Crystal, Symmetry, System, Theory, Remark, Result
α-quartz SiO2, P3221, "Al on Si's site next to S on O's site, charge +2, spin 1/2, about C1 symmetry, nucleus: S with 1 O at 1.58 Å and 1 Si at 2.35 Å, part of the defect and with the most spin", hybrid DFT (HSE06), "the sign means little, as η is near 1", ³³S quadrupolar coupling constant CQ -36.7 MHz; quadrupolar asymmetry parameter ηQ 0.99
N diffusion along the Σ3 (112)[1-10] symmetric tilt grain boundary in bcc W, -, -, DFT-PBEsol, the same calculation in r2SCAN missed its lab check, energy barrier for interstitial nitrogen migration parallel to [1-10] 1.90 eV; energy barrier for interstitial nitrogen migration parallel to [11-1] 2.05 eV
amorphous Ta2O5 surface at a coverage of 4.7 OH per nm², -, "Ta atom (in Cl4Ta; bonded to 4 Cl, and to O of the surface) of the adsorbed product of the step O-H* + TaCl5 → O-TaCl4* + HCl, coverage 0.79 per nm²", HSE06 ΔSCF on r²SCAN+rVV10 geometries, "its lab check passed, but had no case like this; one small patch, and a learned potential made the glass; the surface is metastable, as it has a lower form; the product may have lower forms; less sure for a transition metal in a compound", Ta 4f7/2 binding energy shift relative to the substrate peak 0.23 eV
one absorbed water molecule (undissociated or split into a hydroxyl pair) in an amorphous oxide with cation ratio In:Ga:Zn = 2:1:2, -, mean over sites beside voids, DFT (r2SCAN), "a learned potential made the glass; not checked against measurements, and a related check on crystals missed", E(2 OH) − E(intact molecule) -0.28 eV
wurtzite zinc oxide, -, "Au substituting for Zn, charge +1, Au relaxed off the site", DFT-PBEsol, sensitive to a small gap between the defect's levels, Au–O bond-stretching force constant k (2 closest O among the neighbours of Au and of its original site) 14.1 eV/Å²; stretching constant k(Au–O) for the 3rd–4th nearest O among atoms neighboring Au or its starting site 1.6 eV/Å²
amorphous In-Ga-O with In:Ga = 1:1, -, "O atom (bonded to 3 In and 1 Ga; 2.69 Å from the defect) at an O vacancy holding two H (charge +2; as one H on metal and a hydroxyl; the missing O was bonded to 2 In and 1 Ga; nearest metals Ga at 1.8 Å, In at 2.3 Å, In at 2.9 Å, In at 3.7 Å and Ga at 3.7 Å)", LAK on r²SCAN geometries, such values missed their lab check; a learned potential made the glass, C_Q(¹⁷O) 2.54 MHz
ferroelectric lithium tantalate, R3c, Rh substituting for Li, DFT (r2SCAN), -, minimum Rh–O interatomic distance in charge state +5 1.90 angstrom; off-center displacement of Rh (charge state +5) 0.26 angstrom; minimum Rh–O interatomic distance in charge state +4 1.89 angstrom; off-center displacement of Rh (charge state +4) 0.26 angstrom; minimum Rh–O interatomic distance in charge state +3 1.96 angstrom; off-center displacement of Rh (charge state +3) 0.26 angstrom
diffusion of the pair of substitutional Ge and a vacancy on Si sites along the Σ5 (001) twist grain boundary in diamond-cubic Si, -, charge 0, DD-PBE0, not checked against measurements, "Em along [310] 2.11 eV; excess migration barrier over bulk for the easiest direction 1.54 eV; migration barrier in the easiest direction minus the bulk's, plus the segregation energy -0.77 eV"
the aqueous cleavage of the Ti-O bond of Ti(OH)3-OSi(OH)3 (a cluster model of a silicate of Ti) by OH⁻, -, "3 further explicit waters, etchant at 1 mol/L, hydrolysis", ωB97M-V/C-PCM//B3LYP-D4, "this method missed its lab check; the vibrations don't confirm a saddle; includes the metal's uptake of water; the metal may hold too few waters; forms with a further bridge, which can be much lower, were left out", "ΔG‡ (Ti–O cleavage, 25 °C, vs. separated reactants) -34.2 kJ/mol"
CO on the mixed silicon/titanium-terminated Ti5Si3 (0001) surface, -, -, optB88-vdW//rev-vdW-DF2, the same calculation in rev-vdW-DF2 missed its lab check; the program warned about an electronic state, "chemisorption or physisorption energy (negative if bound) -2.53 eV; formation energy referenced to gas-phase CH4, H2O and H2 0.10 eV"
quartz-type germanium dioxide, -, Au substituting for Ge, hybrid DFT (HSE06), "not converged with the cell's size; spin-orbit coupling matters here, and is left out; less sure for a partly filled d or f shell; the host's gap may be too narrow", trap level Et − Ev (2+/3+) 0.92 eV; trap depth Ec − Et (2+/3+) 4.66 eV
"InGaZnO4 (amorphous, low density, 5.53 g/cm³)", -, "O atom (bonded to 1 In, 1 Ga and 2 Zn; to 1 Ga and 2 Zn without the defect; 2.86 Å from the defect) at an O vacancy (charge +2; the missing O was bonded to 1 In, 1 Ga and 2 Zn; nearest metals Zn at 1.5 Å, Ga at 2.3 Å, In at 2.4 Å, Ga at 3.2 Å and Zn at 3.3 Å)", HSE06 on r²SCAN geometries, such values missed their lab check; a learned potential made the glass, C_Q(¹⁷O) 5.96 MHz